DFT results

Mo2S6W [Cm], atomically thin sheet, 1-layer slab
functional: PW91
remark: doubtful: it includes the strain energy of another functional's geometry
E_f: -0.89 eV/atom